Simulation summary

## Bi$_{3}$S$_{6}$Te (#11), (10$\bar{1}$)-oriented surface
r2SCAN+rVV10 results
surface formation energy: 0.35 J m-2

## Nd$_{3}$SbSe$_{2}$ (#71)
r²SCAN results
mass density: 6.87 g cm⁻³
E$_{hull}$ (compound itself excluded from the hull): 7 meV/atom
D(E$_{F}$): 0.43 per eV per atom

## CuSrTe$_{3}$Y (#63), (010)-oriented surface
the study of adsorption in HSE06 (starting from r2SCAN's structures) results
CO adsorption energy (HSE06): -0.29 eV

## AlCu$_{2}$InSe$_{4}$ (#82)
r2SCAN+rVV10 results
mass density: 5.34 g cm⁻³
E$_{hull}$ (compound itself excluded from the hull): 4 meV/atom
energy of cohesion: 3.81 eV per atom

## KO$_{2}$Sn (#2)
HSE results
theoretical E$_{g}$^dir: 3.84 eV
theoretical fundamental gap including spin–orbit effects: 3.63 eV

## tetragonal Ru$_{2}$Si$_{3}$ (#116)
HSE results
theoretical band-gap energy: 0.87 eV
measured: band gap 0.44 eV (high-temperature, thermal gap)

## BaO$_{9}$Ti$_{4}$ (#59)
HSE results
theoretical E$_{g}$^dir: 4.71 eV

## AlB$_{2}$Ir$_{5}$Mg$_{2}$ (#127), (100)-oriented surface
r²SCAN results
surface formation energy: 2.36 J m-2

## Bi$_{7}$Cs$_{3}$Se$_{12}$ (#8)
r2SCAN+rVV10 results
formation energy from the elements: -0.72 eV per atom

## AgAsS (#62), (010)-oriented surface
r²SCAN results
surface formation energy: 0.40 J m-2

## Au$_{2}$GeO$_{3}$ (#19)
r²SCAN results
mass density: 9.77 g cm⁻³
E$_{hull}$ (compound itself excluded from the hull): 237 meV/atom
energy of cohesion: 3.88 eV per atom

## Ca$_{9}$O$_{2}$Sn$_{3}$ (#164), (01$\bar{1}$2)-oriented surface
r²SCAN results
remark: on (01−12), N next to Ca, H to Ca and O
r2SCAN NH$_{3}$* dissociation barrier: 0.49 eV
NH$_{3}$ dissociation TS energy (r2SCAN): -0.394 eV